Calculated properties

Q: What does r²SCAN give for TaZrC2 (R-3m, No. 166)?
A: The resistivity ρ at 300 K is 17 μΩ·cm.